Calculated properties

We ran PBEsol on In-site Mg in rock-salt InN [Fm-3m, no. 225] (sublattice concentration 1/16) and found that its ΔE_sub is -1.09 eV.